Calculated properties

[DFT-r2SCAN] cubic hafnium(III) nitride (space group No. 225), (001)[110] shear loading, all other σij = 0: Hf-N bond length (most elongated bond of this type) under a shear strain of 0% = 2.261 angstrom, Hf-N bond length (most elongated bond of this type) under a shear strain of 1.4% = 2.262 angstrom, Hf-N bond length (most elongated bond of this type) under a shear strain of 3.5% = 2.263 angstrom, Hf-N bond length (most elongated bond of this type) under a shear strain of 7% = 2.268 angstrom, Hf-N bond length (most elongated bond of this type) under a shear strain of 10.5% = 2.279 angstrom, Hf-N bond length (most elongated bond of this type) under a shear strain of 14% = 2.294 angstrom